Computed values

formula, symmetry, system, theory, atomic volume [A^3/atom]
Ag5Sn, "C2, No. 5", -1% isotropic strain within the (100) plane, PET-MAD-S 1.6 (machine-learned potential), 18